Computed values

GGA-PBEsol gives the band of the bend of NH bonded to two Si (the highest in wavenumber of 3 such; one mode per cell) at the reacting site after the step N-H* + B2H6 → N-B2H5* + H2 on β-Si3N4(0001) covered with NH2 (6.0 nm⁻²) and NH (6.0 nm⁻²) (1.5 nm² supercell) (remark: such values missed their lab check in r2SCAN+rVV10; the product may have lower forms) a harmonic wavenumber of 1213 cm-1.
rev-vdW-DF2 predicts that the band of the symmetric N-C stretch of CH3 bonded to N (one mode per cell) at the reacting site after the step SiMe3(NMe2) → SiMe3* + NMe2* on bare molybdenum (110) substrate (1.1 nm² supercell) (remark: such values missed their lab check in r2SCAN+rVV10; the product may have lower forms) has a harmonic wavenumber of 894 cm-1.
GGA-PBEsol gives the band of the O-H stretch of weakly hydrogen-bonded OH bonded to Si (the lower in wavenumber of 2 such; one mode per cell) at the reacting site before the step O-SiMe3* + HfCl4 → O-HfCl3* + SiMe3Cl (earlier: SiMe3(NMe2) binds at O-H and loses NMe2 as HNMe2) on α-cristobalite SiO2(101) with 4.9 single silanols per nm² (1.6 nm² cell) (remark: such values missed their lab check in r2SCAN+rVV10) a harmonic wavenumber of 3506 cm-1.
r²SCAN gives the N–Zr complex (N_i–Zr_Al) in AlN (charge -2, Cs symmetry, local vibrational mode: the 2nd highest of 3, mostly of atoms other than the defect's N) a harmonic wavenumber of 1032 cm-1, a harmonic wavenumber (72-site cell, one k-point) of 1023 cm-1, a harmonic wavenumber (¹⁵N in place of ¹⁴N at the defect's N) of 1029 cm-1 and a harmonic wavenumber (¹⁵N in place of ¹⁴N at an N 2.31 Å from the defect's N) of 1005 cm-1.
GGA-PBEsol predicts that the band of the antisymmetric deformation of CH3 bonded to N (mixed with the umbrella of CH3 bonded to N; 4 modes per cell) at the reacting site after the step SiMe3(NMe2) → SiMe3* + NMe2* on bare h-La2O3(0001) (1.2 nm² supercell) (remark: such values missed their lab check in r2SCAN+rVV10; the product may have lower forms) has a harmonic wavenumber (intensity-weighted mean) of 1419 cm-1.
r2SCAN+rVV10 predicts that the band of the symmetric Ge-H stretch of GeH3 bonded to Si (2 modes per cell) at the reacting site after the step Ge2H6(g) → GeH3* + GeH3* (at an adatom and the nearest rest atom (bare Si and bare Si)) on clean Si(111)-2×2 with adatoms (1.5 nm² supercell) (remark: the product may have lower forms) has a harmonic wavenumber (intensity-weighted mean) of 2118 cm-1, an anharmonic wavenumber (Morse estimate) of 2040 cm-1 and a harmonic wavenumber with D in place of H of 1501 cm-1.
RPBE at r2SCAN's lattice predicts that the vacancy–Al complex (VC–AlSi) in 4H-SiC (4H polytype, charge -1, Cs symmetry, local vibrational mode: the only one, mostly of atoms other than the defect's Al, in a phonon gap) (remark: its lab check passed, but had no case like this; the ground state's spin is unsure) has a harmonic wavenumber of 687 cm-1.
GGA-PBEsol gives the band of the Hf-O stretch of OH bonded to Hf (mixed with the motion of the slab's own bonds; 3 modes per cell) at the reacting site before the step O-H* + O-Hf(OH)3* → (O)2Hf(OH)2* + H2O (earlier: HfCl4 binds at O-H and loses Cl as HCl, then H2O replaces the grafted group's Cl with OH, releasing HCl (three times)) on hydroxylated α-Al2O3(0001), with 15.3 bridging OH per nm² (1.4 nm² cell) (remark: such values missed their lab check in r2SCAN+rVV10; less sure, as it couples to atoms that were held) a harmonic wavenumber (intensity-weighted mean) of 578 cm-1.
HSE06 at r2SCAN's lattice gives B on Si's site next to Si on Hf's site in HfSiO4 (I41/amd) (charge -2, Cs symmetry, local vibrational mode: the 2nd highest of 3, mostly of atoms other than the defect's B, in a phonon gap) (remark: its lab check passed, but had no case like this) a harmonic wavenumber of 818 cm-1.
r²SCAN gives B on Ga's site next to interstitial N in wurtzite GaN (P63mc) (charge 0, Cs symmetry, local vibrational mode: the highest of 10, an asymmetric N-N-B stretch) a harmonic wavenumber of 1295 cm-1, a harmonic wavenumber (¹⁵N in place of ¹⁴N at the defect's N) of 1269 cm-1, a harmonic wavenumber (¹⁰B in place of ¹¹B at the defect's B) of 1302 cm-1 and a harmonic wavenumber (¹⁵N in place of ¹⁴N at an N 1.36 Å from the defect's N) of 1283 cm-1.
r2SCAN+rVV10 predicts that the band of the O-H stretch of OH bonded to Hf (one mode per cell) at the reacting site before the step O-H* + SiCl4 → O-SiCl3* + HCl on hydroxylated m-HfO2(-111) (2.3 terminal OH and 2.3 μ-OH per nm²) (1.3 nm² supercell) (remark: such values missed their lab check in r2SCAN+rVV10) has a harmonic wavenumber of 3809 cm-1, an anharmonic wavenumber (Morse estimate) of 3623 cm-1 and a harmonic wavenumber with D in place of H of 2772 cm-1.
GGA-PBEsol gives the band of the rock of CH3 bonded to Si (the 3rd highest in wavenumber of 3 such; one mode per cell) at the reacting site after the step O-H* + SiMe3(NMe2) → O-SiMe3* + HNMe2 on TiN(111) with a full next-N-site layer of O, one in three of them bearing H (0.9 nm² supercell) (remark: such values missed their lab check in r2SCAN+rVV10; an idealized termination; the product may have lower forms) a harmonic wavenumber of 660 cm-1.
r2SCAN+rVV10 gives a loss peak (mostly the O-H stretch of OH bonded to Si) in the infrared difference spectrum (after less before, reacting groups only, field normal to the surface, 20 cm-1 line width) of the step O-H* + MoO2Cl2 → O-MoO2Cl* + HCl on Si0.5Ge0.5(100) surface with OH on the dimer Si and H on the dimer Ge, in a zigzag pattern along each row (1.2 nm² supercell) (remark: one random arrangement of the alloy; the product may have lower forms) a harmonic wavenumber of 3801 cm-1.
rev-vdW-DF2 gives the band of the O-H stretch of OH bonded to two Zn (one mode per cell) at the reacting site before the step O-H* + O-ZnEt* → (O)2Zn* + C2H6 (earlier: ZnEt2 binds at O-H and loses Et as C2H6) on a-InGaZnO4 with 6.9 surface OH sites per nm² (1.2 nm² supercell) (remark: such values missed their lab check in r2SCAN+rVV10; one small patch, and a learned potential made the glass) a harmonic wavenumber of 3517 cm-1.
r2SCAN+rVV10 gives the band of the symmetric Ir-N stretch of N bonded to two C and two Ir (mixed with the motion of the slab's own bonds; one mode per cell) at the reacting site before the step NMe2* + H* → HNMe2 (earlier: HNMe2 dissociates at a bond to H) on bare iridium (111) substrate (1.0 nm² supercell) (remark: such values missed their lab check in r2SCAN+rVV10) a harmonic wavenumber of 315 cm-1 and a harmonic wavenumber with D in place of H of 288 cm-1.
rev-vdW-DF2 predicts that the band of the symmetric C-H stretch of CH3 bonded to C (one mode per cell) at the reacting site after the step Ge-H* + Hf(NEtMe)4 → Ge-NEtMe* + HfH(NEtMe)3 on Ge(100)-(2×1)-H phase with all dimers doubly occupied as H–Ge–Ge–H (1.3 nm² supercell) (remark: the product may have lower forms) has a harmonic wavenumber of 2940 cm-1.
rev-vdW-DF2 gives the band of the rock of NH2 bonded to two Ru (2 modes per cell) at the reacting site after the step N2H4 → NH2* + NH2* (N2H4 dissociates at its N-N bond) on bare ruthenium (0001) substrate (1.0 nm² supercell) (remark: such values missed their lab check in r2SCAN+rVV10; the product may have lower forms) a harmonic wavenumber (intensity-weighted mean) of 631 cm-1.
r²SCAN predicts that the N–Mg complex (NO–MgZr) in monoclinic ZrO2 (P21/c) (charge +3, at a 3-fold site of O, C1 symmetry, local vibrational mode: the 3rd highest of 3) (remark: its lab check passed, but had no case like this) has a harmonic wavenumber of 862 cm-1 and a harmonic wavenumber (¹⁵N in place of ¹⁴N at the defect's N) of 858 cm-1.
r²SCAN gives the N–C complex (NB–CB) in h-BN (at the measured lattice, charge 0, C1 symmetry, local vibrational mode: the only one, mainly a stretch of N-C) (remark: may lie within the host's longitudinal optical band) a harmonic wavenumber of 1609 cm-1, a harmonic wavenumber (¹³C in place of ¹²C at the defect's C) of 1580 cm-1 and a harmonic wavenumber (¹⁵N in place of ¹⁴N at an N 1.28 Å from the defect's C) of 1592 cm-1.
RPBE at r2SCAN's lattice predicts that the W–N complex (WHf–NO) in HfZrO4 (Pc) (polar orthorhombic phase, Hf and Zr in alternate (001) planes, charge +3, at a 3-fold site of O, C1 symmetry, local vibrational mode: the highest of 2, mainly a stretch of W-N) (remark: its lab check passed, but had no case like this; the structure may be metastable in r2SCAN) has a harmonic wavenumber of 894 cm-1.
HSE06-D3(BJ) gives the band of the rock of CH3 bonded to Si (mixed with the antisymmetric Si-C stretch of CH3 bonded to Si; the 2nd highest in wavenumber of 3 such; one mode per cell) at the reacting site after the step SiMe3(NMe2) → SiMe3* + NMe2* on clean MgO(100) slab (1.4 nm² supercell) (remark: such values missed their lab check in r2SCAN+rVV10; the product may have lower forms) a harmonic wavenumber of 796 cm-1.
GGA-PBEsol predicts that the C–C complex (CS–CS) in 2H-MoS2 (P63/mmc) (2H polytype, at the measured lattice, charge -1, D3h symmetry, local vibrational mode: the 2nd highest of 5, shared by the defect's C and C, 2-fold degenerate) has a harmonic wavenumber of 686 cm-1.